First-principles data

MgV₂O₆ (magnesium metavanadate) [#12] | optB86b-vdW+U (remark: doubtful: a label or description may not fit the structure that was computed) | calculated VBM–CBM gap: 2.8 eV
In2Al4P3Bi3 [P3m1] | DFT (PBEsol) | calculated VBM–CBM gap: 0.0 eV
RhHf [Pm-3m] | HSE06 hybrid DFT | calculated VBM–CBM gap: 0.0 eV [experiment: RhHf (phase not stated): band gap = 0 eV (a metal, no gap)]
Sn₃Ti₂S₄Se₆ [#156] | DFT (PBEsol) | calculated VBM–CBM gap: 0.0 eV
Al₂BaS₂Se₂ [#66] | DFT (PBEsol) | calculated VBM–CBM gap: 3.3 eV
InAuTi [#216] | SCAN | calculated VBM–CBM gap: 0.7 eV
RuIr [#59] | DFT (PBEsol) | calculated VBM–CBM gap: 0.0 eV
Rb2CaCl2I2 [I4/mmm], +2% biaxial strain in the (001) plane | HSE06 hybrid DFT | calculated VBM–CBM gap: 5.1 eV
GaBiSbInO6 [R3], at 2 GPa | evGW@r2SCAN | calculated VBM–CBM gap: 4.6 eV
TaV₂MoC₄ [#25] | HSE06 hybrid DFT | calculated VBM–CBM gap: 0.0 eV
ZnAg₅ [#47] | r2SCAN+SOC | calculated VBM–CBM gap: 0.0 eV
In₂Ir₂La [#139] | DFT-LDA | calculated VBM–CBM gap: 0.0 eV